Computed values

TiNbSi$_4$ [#12] by DFT-PBEsol -> B$_0$ 153 GPa
Ir3Co11 [P-6m2] by DFT-PBEsol -> B$_0$ 256 GPa
Cs2ZnCl4F [P4/mmm] by SevenNet-l3i5 (machine-learned potential) -> B$_0$ 14 GPa
Rb$_2$MnF$_5$ [#123] by DFT-PBEsol (remark: not the ground state) -> B$_0$ 23 GPa
Co2CuF8Sr [Cmmm] by DFT-PBEsol -> B$_0$ 82 GPa
LaPtNi$_4$ [#65] by DFT-PBEsol -> B$_0$ 165 GPa
HfZr$_2$NbN$_4$ [#123] by DFT-PBEsol -> B$_0$ 284 GPa
LiPtSn [#216] by DFT-r2SCAN -> B$_0$ 88 GPa
MgYPd$_5$P$_2$ [#123] by DFT-r2SCAN -> B$_0$ 146 GPa
Ca$_6$Si$_2$SO [#12] by DFT-PBEsol -> B$_0$ 51 GPa
ordered MnAl$_{1.5}$Ga$_{1.5}$ [#21] by DFT-HSE06 (remark: doubtful) -> B$_0$ 65 GPa
ordered In$_{0.4}$Al$_{0.2}$Ga$_{0.4}$P$_{0.8}$As$_{0.2}$ [#8] by PET-OMAD-S (machine-learned potential) -> B$_0$ 70 GPa